Calculations on HfIrMgZn (space group F-43m) (lattice fixed to that of MgTiIrZn) with HSE yield a density of states within about 0.2 eV of the Fermi level of 0.438 states/eV per atom and a mean Fermi velocity of 5.839 10⁵ m/s.
Calculations on FeHfInIr (space group F-43m) (+2.4% (110) biaxial strain, out-of-plane dimension fixed) with AM05 yield a density of states within about 0.2 eV of the Fermi level of 0.331 states/eV per atom and a mean Fermi velocity of 2.259 10⁵ m/s.
With GGA-PBEsol, we obtain for CGaV2 (space group P63/mmc) (uniaxial ε_[11-20] = +3.6%, ε⊥ = 0) a density of states within about 0.2 eV of the Fermi level of 0.578 states/eV per atom, an energy relative to the unstrained cell of 15.70 meV/atom and a uniaxial stress, positive in tension of 11.66 GPa.
With LDA, we obtain for ordered Ga0.6In0.4P0.8Sb0.2 (space group Imm2) (lattice fixed to that of Ga3In2As4Sb) a density of states within about 0.2 eV of the Fermi level of 0.046 states/eV per atom.
With r²SCAN-L, we obtain for CoFeMoPb (space group F-43m) (lattice fixed to that of CrFeCoPb) a density of states within about 0.2 eV of the Fermi level of 0.736 states/eV per atom, a mean Fermi velocity of 2.070 10⁵ m/s, a spin polarisation near the Fermi level of 94.85 % and a largest spin moment on one atom of 1.302 μB.
With GGA-PBEsol, we obtain for NbTiZn2 (space group P4/mmm) a density of states within about 0.2 eV of the Fermi level of 0.699 states/eV per atom, a mean Fermi velocity of 3.918 10⁵ m/s, a shear modulus (Hill average) of 62.48 GPa, a Young's modulus (Hill average) of 163.5 GPa, an elastic constant C11 of 202.5 GPa and an elastic constant C12 of 106.6 GPa.
Calculations on Zr2Te (space group P63/mmc) (on the lattice of Zr2Se) with LDA yield a density of states within about 0.2 eV of the Fermi level of 0.421 states/eV per atom.
Calculations on TaTi2SiC4 (space group P3m1) with OFR2 yield a density of states within about 0.2 eV of the Fermi level of 0.278 states/eV per atom.
With optB86b-vdW, we obtain for AgNi2VS4 (space group P-42m) (+2.4% uniaxial strain along [110], other dimensions held) a density of states within about 0.2 eV of the Fermi level of 0.779 states/eV per atom, a spin polarisation near the Fermi level of -50.72 % and a largest spin moment on one atom of 0.543 μB.
With rVV10, we obtain for silicon monosulfide (space group Cmc21) (+3% (010) biaxial strain, out-of-plane dimension fixed) a density of states within about 0.2 eV of the Fermi level of 0.032 states/eV per atom, an energy relative to the unstrained cell of 15.81 meV/atom and a mean in-plane stress, positive in tension of 3.527 GPa.
With HSE12s, we obtain for LaNiO3 (space group Imma) a density of states within about 0.2 eV of the Fermi level of 0.112 states/eV per atom.
With HSE, we obtain for Si2TiV (space group Immm) a density of states within about 0.2 eV of the Fermi level of 0.391 states/eV per atom and a mean Fermi velocity of 5.937 10⁵ m/s.
Calculations on AuInTe4 (space group C2/m) with GGA-PBEsol yield a density of states within about 0.2 eV of the Fermi level of 0.526 states/eV per atom.
Calculations on AlZn3 (space group P-6m2) with SCAN yield a density of states within about 0.2 eV of the Fermi level of 0.353 states/eV per atom.
With PBEsol+SOC, we obtain for CuRu2W (space group Fm-3m) a density of states within about 0.2 eV of the Fermi level of 1.089 states/eV per atom.
With AM05, we obtain for AuCuGe2Lu2 (space group P3m1) (lattice fixed to that of Y2AuCuGe2) a density of states within about 0.2 eV of the Fermi level of 0.183 states/eV per atom.
Calculations on Ag2Al (space group P-62m) with r²SCAN-L yield a density of states within about 0.2 eV of the Fermi level of 0.281 states/eV per atom.
Calculations on Mo2PtTi (space group Ama2) with r²SCAN yield a density of states within about 0.2 eV of the Fermi level of 0.915 states/eV per atom.
With HSE, we obtain for BNaRh3 (space group P6/mmm) (remark: doubtful) a density of states within about 0.2 eV of the Fermi level of 0.593 states/eV per atom.
With TASK, we obtain for NbSe4Zr (space group I-4m2) (uniaxially strained by -1.5% along [001]) a density of states within about 0.2 eV of the Fermi level of 0.363 states/eV per atom.
With HSEsol, we obtain for CdSiSr2 (space group Amm2) a density of states within about 0.2 eV of the Fermi level of 0.460 states/eV per atom, a mean Fermi velocity of 3.161 10⁵ m/s, a shear modulus (Hill average) of 22.15 GPa, a Young's modulus (Hill average) of 54.76 GPa, a Poisson's ratio (Hill average) of 0.236 and a longitudinal speed of sound in a polycrystal of 3.904 km/s.
With LDA, we obtain for Ru2SnZr (space group Fm-3m) a density of states within about 0.2 eV of the Fermi level of 0.120 states/eV per atom.
Calculations on AuNiPb2 (space group P-3m1) with GGA-PBEsol yield a density of states within about 0.2 eV of the Fermi level of 0.567 states/eV per atom and a mean Fermi velocity of 6.760 10⁵ m/s.
Calculations on Mo2NbSi6 (space group C222) (biaxially strained by -1% in the (001) plane) with GGA-PBEsol yield a density of states within about 0.2 eV of the Fermi level of 0.288 states/eV per atom, an energy relative to the unstrained cell of 3.887 meV/atom and a mean in-plane stress, positive in tension of -4.664 GPa.
Calculations on Al7Ir (space group Pmmm) with HSE12s yield a density of states within about 0.2 eV of the Fermi level of 0.264 states/eV per atom.
With vdW-DF2, we obtain for GaPRu2 (space group P4/mmm) a density of states within about 0.2 eV of the Fermi level of 0.268 states/eV per atom, a mean Fermi velocity of 6.702 10⁵ m/s, a shear modulus (Hill average) of 46.80 GPa, a Young's modulus (Hill average) of 128.1 GPa, an elastic constant C11 of 331.1 GPa and an elastic constant C12 of 67.93 GPa.
Calculations on Lu3As2S (space group P-3m1) with mBEEF yield a density of states within about 0.2 eV of the Fermi level of 0.228 states/eV per atom.
With r²SCAN, we obtain for CGeHfZr (space group P-6m2) a density of states within about 0.2 eV of the Fermi level of 0.347 states/eV per atom.
Calculations on CSe2W2 (space group R-3m) with r²SCAN+D3(BJ)+SOC yield a density of states within about 0.2 eV of the Fermi level of 0.327 states/eV per atom.
With HSE12, we obtain for Cu3Ta (space group Pm-3m) (lattice fixed to that of TaCo3) a density of states within about 0.2 eV of the Fermi level of 0.628 states/eV per atom and a mean Fermi velocity of 3.461 10⁵ m/s.
With MS1, we obtain for CuSiSn2Sr (space group I4mm) (lattice fixed to that of SrPtSn2Si) a density of states within about 0.2 eV of the Fermi level of 0.211 states/eV per atom.
Calculations on Pb2Ge3C (space group Cm) (on the lattice of Sn2Ge3C) with HSE12s yield a density of states within about 0.2 eV of the Fermi level of 0.054 states/eV per atom.